Computed values

the loss of one H atom from adsorbed CH3CH2OH to the Mo(110) surface, leaving CH3CH2O* and H*, at a CH2CHCH2 precoverage of 2.7 per nm² (slab cell with a surface area of 1.12 nm²) was studied in RPBE//rev-vdW-DF2 (remark: any barrier to entering the layer is left out), where its saddle-point energy with respect to the gaseous reactant equals 0.53 eV.
the dissociation of adsorbed SiH(CH3)3 into adsorbed Si(CH3)3 and H on F-precovered Ru(0001) (11.8 F atoms per nm²) (slab cell with a surface area of 1.02 nm²) was studied in optB88-vdW//rev-vdW-DF2 (remark: the same calculation in rev-vdW-DF2 missed its lab check on clean surfaces' barriers; the barrier may be too high, as the path starts above the reactants' lowest state; any barrier to entering the layer is left out), where its saddle-point energy with respect to the gaseous reactant equals 0.13 eV.